DFT results

Experimentally, Gd2O3 (Ia-3) has a band gap of 5.3 eV (approximate). According to HSEsol, Gd2O3 in Ia-3 has a calculated band gap of 4.93 eV.
According to DFT-PBEsol, Mg2CeLa in Fm-3m, no. 225 (+1% biaxial strain in the (001) plane, other dimensions held) has a calculated band gap of 0.00 eV.
At the DFT-PBEsol level, BaHfSi3O9 in P-6c2, no. 188 shows a calculated band gap of 4.79 eV.
According to DFT (r2SCAN), CSi3 in C2/m has a calculated band gap of 0.00 eV.
According to GW (G0W0@PBE), Pb2ZrTiO6 in P4mm, no. 99 has a calculated band gap of 2.92 eV.
When SrTaNO2 (perovskite, I4/mcm) is measured, the optical gap is 2.1 eV (powder, from absorption onset wavelength, diffuse reflectance). At the HSE06+D3(BJ) level, SrTaNO2 in Pmc2_1, no. 26 shows a calculated band gap of 2.21 eV.
At the hybrid DFT (HSE06) level, YScSi2O7 in C2, no. 5 (+1% biaxial strain in the (001) plane) shows a calculated band gap of 6.55 eV.
At the GW (G0W0@PBE) level, ordered Ge0.25Si0.75 in P-4m2, no. 115 shows a calculated band gap of 0.87 eV.
According to GW (G0W0@PBE), HCdSeCl in P63mc has a calculated band gap of 3.05 eV.
According to DFT-PBEsol, CSn2 in Imma, no. 74 has a calculated band gap of 0.00 eV.
According to DFT-PBEsol, Si3Ge2Sn in Imm2, no. 44 (-1.6% uniaxial strain along [100]) has a calculated band gap of 0.17 eV.
At the r2SCAN+rVV10 level, Co7GeSi in P3m1, no. 156 shows a calculated band gap of 0.00 eV.